1. LiTe3 (I4/mmm): r²SCAN+rVV10 net spin moment 0.00 μB/atom
2. Sr2Si5N8 (#31): DFT (r2SCAN) net spin moment 0.00 μB/atom
3. CaNi2SiP (#107): DFT (r2SCAN) net spin moment 0.00 μB/atom
4. CuNiF6 (R-3): r²SCAN+U net spin moment 0.12 μB/atom
5. BaRhSi (#198): DFT (r2SCAN) net spin moment 0.00 μB/atom
6. CsBa2Ta3O10 (P4/mmm): DFT (r2SCAN) net spin moment 0.00 μB/atom
7. SrSb2SeF (#12): r²SCAN+rVV10 net spin moment 0.00 μB/atom
8. PbBr2 (#225): optB86b-vdW net spin moment 0.00 μB/atom